Calculated properties

BN (boron nitride) [Fmm2]
functional: SevenNet-l3i5 (machine-learned potential)
remark: doubtful: it includes the strain energy of another functional's geometry
energy relative to the P63/mmc structure: 4.83 meV/atom